At the HSE06 on r2SCAN geometries level, an O atom (bonded to 1 In, 2 Ga and 1 Zn; 3.87 Å from the defect) at an O vacancy holding one H (charge -1; as H on metal; the missing O was bonded to 3 Ga; nearest metals Ga at 1.4 Å, Zn at 2.0 Å, Ga at 2.3 Å, Zn at 3.0 Å and Ga at 3.2 Å) in amorphous indium gallium zinc oxide with an atomic ratio of In:Ga:Zn = 1:2:1 (remark: such values missed their lab check; a learned potential made the glass; metals trap two of the electrons, and in HSE06 such forms are almost never as stable as charge +1) shows an oxygen-17 quadrupolar coupling C_Q of 2.62 MHz.
At the HSE06 on r2SCAN geometries level, an O atom (bonded to 2 Ga and 1 Zn; 2.89 Å from the defect) at an O vacancy holding two H (charge 0; as two H on metals; the missing O was bonded to 1 Ga and 3 Zn; nearest metals Zn at 2.0 Å, Zn at 2.1 Å, Ga at 2.6 Å, Zn at 2.8 Å and Zn at 3.3 Å) in amorphous In-Ga-Zn oxide (In:Ga:Zn = 1:3:6) (remark: such values missed their lab check; a learned potential made the glass) shows an oxygen-17 quadrupolar coupling C_Q of 5.77 MHz.
At the r2SCAN level, an O atom (bonded to 1 In, 1 Ga and 2 Zn; to 1 In, 1 Ga and 1 Zn without the defect; 3.30 Å from the defect) at interstitial H (charge +1; as a hydroxyl; nearest metals Zn at 2.5 Å, Ga at 2.5 Å, In at 2.6 Å, Ga at 2.7 Å and In at 2.8 Å) in amorphous indium gallium zinc oxide with an atomic ratio of In:Ga:Zn = 2:1:1 (remark: such values missed their lab check; a learned potential made the glass) shows an oxygen-17 quadrupolar coupling C_Q of 4.09 MHz and an electric field gradient asymmetry parameter of 0.41.
According to r2SCAN, an O atom (neighbours Ga at 1.90 Å (which has 4 O), Ga at 2.06 Å (5 O), In at 2.32 Å (5 O), In at 2.32 Å (5 O); 2.76 Å from the defect) at an O vacancy holding one H (charge +1; as H on metal; the missing O was bonded to 3 In and 1 Zn; nearest metals Zn at 1.8 Å, In at 2.1 Å, In at 2.4 Å, In at 2.5 Å and Ga at 3.6 Å) in amorphous form of InGaZnO4 (remark: such values missed their lab check; a learned potential made the glass) has an oxygen-17 quadrupolar coupling C_Q of 2.60 MHz and an electric field gradient asymmetry parameter of 0.48.
At the LAK on r2SCAN geometries level, an O atom (bonded to 2 In and 1 Ga; 3.19 Å from the defect) at an O vacancy (charge +2; the missing O was bonded to 2 In and 2 Ga; nearest metals Ga at 2.2 Å, In at 2.6 Å, In at 2.7 Å, Ga at 2.7 Å and Ga at 3.4 Å) in amorphous In-Ga mixed oxide with a molar In-to-Ga ratio of 2:1 (remark: such values missed their lab check; a learned potential made the glass) shows an oxygen-17 quadrupolar coupling C_Q of 3.65 MHz.
According to HSE06 on r2SCAN geometries, an O atom (bonded to 1 Ga and 3 Zn; to 1 Ga and 2 Zn without the defect; 2.60 Å from the defect) at an O vacancy holding two H (charge 0; as two H on metals; the missing O was bonded to 2 Ga and 1 Zn; nearest metals Zn at 1.9 Å, Ga at 1.9 Å, Ga at 2.1 Å, Ga at 3.0 Å and Ga at 3.1 Å) in amorphous In-Ga-Zn oxide (In:Ga:Zn = 1:1:4) (remark: such values missed their lab check; a learned potential made the glass; includes a lasting rearrangement of the glass) has an oxygen-17 quadrupolar coupling C_Q of -3.98 MHz.
According to r2SCAN with semicore states, an O atom (bonded to 3 Ga at 1.82 to 2.20 Å) in amorphous form of Ga2O3 (non-defective cell, melt-quench realization 4) (remark: such values missed their lab check; a learned potential made the glass) has an oxygen-17 quadrupolar coupling C_Q of 5.67 MHz.
According to r2SCAN, an O atom (bonded to 1 Ga and 2 Zn; 1.70 Å from the defect) at an O vacancy holding two H (charge +2; as one H on metal and a hydroxyl; the missing O was bonded to 1 In and 3 Zn; nearest metals Zn at 2.0 Å, Zn at 2.0 Å, In at 2.1 Å, Zn at 2.4 Å and Zn at 3.6 Å) in amorphous indium gallium zinc oxide with an atomic ratio of In:Ga:Zn = 1:1:2 (remark: such values missed their lab check; a learned potential made the glass) has an oxygen-17 quadrupolar coupling C_Q of -4.82 MHz and an electric field gradient asymmetry parameter of 0.43.
According to r2SCAN with semicore states, an O atom (bonded to 3 In at 2.04 to 2.09 Å) in amorphous form of In2O3 (non-defective cell, melt-quench realization 2) (remark: such values missed their lab check; a learned potential made the glass) has an oxygen-17 quadrupolar coupling C_Q of 5.31 MHz.
According to LAK on r2SCAN geometries, an O atom (bonded to 1 In and 2 Ga; 3.90 Å from the defect) at an O vacancy (charge 0; the missing O was bonded to 2 In and 1 Ga; nearest metals In at 1.8 Å, In at 2.3 Å, Ga at 3.0 Å, Ga at 3.1 Å and Ga at 3.3 Å) in amorphous In-Ga mixed oxide with a molar In-to-Ga ratio of 1:1 (remark: such values missed their lab check; a learned potential made the glass) has an oxygen-17 quadrupolar coupling C_Q of -3.53 MHz.
At the HSE06 on r2SCAN geometries level, an O atom (bonded to 3 In and 1 Zn; 3.09 Å from the defect) at an O vacancy holding one H (charge -1; as H on metal; the missing O was bonded to 2 In and 2 Zn; nearest metals Zn at 1.9 Å, Zn at 2.0 Å, In at 2.2 Å, In at 2.4 Å and Zn at 3.3 Å) in amorphous In-Zn mixed oxide with a molar In-to-Zn ratio of 1:2 (remark: such values missed their lab check; a learned potential made the glass; it may ionize in a larger cell; metals trap two of the electrons, and in HSE06 such forms are almost never as stable as charge +1; the sign means little, as η is near 1) shows an oxygen-17 quadrupolar coupling C_Q of -2.04 MHz.
According to HSE06 on r2SCAN geometries, an O atom (bonded to 1 In and 3 Zn; 2.96 Å from the defect) at an O vacancy holding one H (charge -1; as H on metal; the missing O was bonded to 2 In and 1 Zn; nearest metals In at 1.6 Å, In at 2.1 Å, In at 2.2 Å, Zn at 2.6 Å and Zn at 3.1 Å) in amorphous indium gallium zinc oxide with an atomic ratio of In:Ga:Zn = 3:1:1 (remark: such values missed their lab check; a learned potential made the glass; it may ionize in a larger cell; metals trap two of the electrons, and in HSE06 such forms are almost never as stable as charge +1) has an oxygen-17 quadrupolar coupling C_Q of -3.57 MHz.
According to HSE06 on r2SCAN geometries, an O atom (bonded to 3 In; 3.94 Å from the defect) at an O vacancy holding two H (charge 0; as two H on metals; the missing O was bonded to 2 In and 1 Zn; nearest metals In at 2.1 Å, In at 2.1 Å, Zn at 2.2 Å, In at 3.2 Å and Zn at 3.2 Å) in amorphous In-Ga-Zn oxide (In:Ga:Zn = 5:1:3) (remark: such values missed their lab check; a learned potential made the glass) has an oxygen-17 quadrupolar coupling C_Q of 2.53 MHz.
According to HSE06 on r2SCAN geometries, an O atom (bonded to 3 In and 1 Zn; 3.76 Å from the defect) at interstitial H (charge -1; as H on metal; nearest metals In at 1.8 Å, Zn at 2.3 Å, Zn at 2.6 Å, Zn at 2.7 Å and In at 3.2 Å) in amorphous In-Zn mixed oxide with a molar In-to-Zn ratio of 1:1 (remark: such values missed their lab check; a learned potential made the glass; usually not the lowest form at this charge) has an oxygen-17 quadrupolar coupling C_Q of 4.18 MHz.
According to HSE06 on r2SCAN geometries, an O atom (bonded to 3 In and 1 Zn; 3.58 Å from the defect) at interstitial H (charge -1; as H on metal; nearest metals Zn at 1.7 Å, Zn at 1.9 Å, In at 2.5 Å, Zn at 2.6 Å and Zn at 2.7 Å) in amorphous In-Zn mixed oxide with a molar In-to-Zn ratio of 1:5 (remark: such values missed their lab check; a learned potential made the glass; usually not the lowest form at this charge) has an oxygen-17 quadrupolar coupling C_Q of 3.10 MHz.
According to HSE06 on r2SCAN geometries, an O atom (bonded to 4 Zn at 1.91 to 2.04 Å) in amorphous In-Zn mixed oxide with a molar In-to-Zn ratio of 1:3 (non-defective cell, melt-quench realization 1) (remark: such values missed their lab check; a learned potential made the glass; the sign means little, as η is near 1) has an oxygen-17 quadrupolar coupling C_Q of 2.10 MHz.